PET-OMat-S (machine-learned potential) predicts that La5YIn6 (Immm) has a ΔHf of -0.5 eV per atom.

r2SCAN+D3(BJ) predicts that monoclinic tantalum ditelluride (C2/m, no. 12) has a ΔHf of -0.4 eV per atom.

r²SCAN gives cubic ZnYMgCa (F-43m, no. 216) a ΔHf of -0.2 eV per atom.

PBEsol predicts that tetragonal GaIn₃Mg₄ (P4/mmm, no. 123) has a ΔHf of -0.1 eV per atom.

SevenNet-l3i5 (machine-learned potential) gives rhombohedral Cu₃Pd₃Pt (R-3, no. 148) a ΔHf of -0.1 eV per atom.

PET-OMat-S (machine-learned potential) predicts that Rh4CoGa5 (P4/mmm) has a ΔHf of -0.6 eV per atom.

r2SCAN+D3(BJ)-ATM predicts that tetragonal WHfO₄ (I4₁md, no. 109) has a ΔHf of -2.8 eV per atom.

PET-OMat-S (machine-learned potential) gives hexagonal Al₃NiNb₂ (P6₃/mmc, no. 194) a ΔHf of -0.5 eV per atom.

r2SCAN+rVV10 predicts that tetragonal Ni₅Fe₄Mn (P4/m, no. 83) (remark: doubtful: it includes the strain energy of another functional's geometry) has a ΔHf of -0.1 eV per atom.

PET-OMat-S (machine-learned potential) gives V12GeAs3 (Fm-3) a ΔHf of -0.4 eV per atom.

MACE-MPA-0 (machine-learned potential) gives Mn2Te3 (P63/mcm) a ΔHf of -0.2 eV per atom.

PBEsol gives Nb6FeAs2 (P-62m) a ΔHf of -0.4 eV per atom.

HSE06 predicts that hexagonal ZnPd₅ (P-62m, no. 189) (remark: doubtful: it includes the strain energy of another functional's geometry) has a ΔHf of -0.3 eV per atom.

PET-MAD-S 1.6+D3(BJ) (machine-learned potential) gives a two-dimensional crystal of orthorhombic MoWS₃Se (Pmc2₁, no. 26) (1L) a ΔHf of -0.9 eV per atom.

vdW-DF3-opt1 gives monoclinic Zn₅Cu₆Ge (P2/m, no. 10) (remark: doubtful: it includes the strain energy of another functional's geometry) a ΔHf of 0.0 eV per atom.

PET-OMat-S (machine-learned potential) predicts that Mg2YAu2 (I4/mmm) has a ΔHf of -0.6 eV per atom.